DFT results

amorphous InGaZnO4 (cooled at 270 K/ps), O atom (neighbours Ga at 1.83 Å (which has 4 O), Zn at 1.96 Å (4 O), In at 2.13 Å (6 O)), defect-free, quenched sample 1, 1 eV broadening, energy scale calibrated to ZnO's measured peak / LAK with a full core hole on r²SCAN geometries (remark: not checked against measurements; a learned potential made the glass) / peak absorption cross section at the oxygen K edge (1st peak out of 2) 1.17 Mb / cross section at the 2nd of 2 maxima in the O K-edge NEXAFS 0.75 Mb